Task: estimate the r²SCAN result for ordered Ga2.5Al1.5N3As (Cm).
Answer: DOS within ~0.4 eV of E_F 0.046 states/eV per atom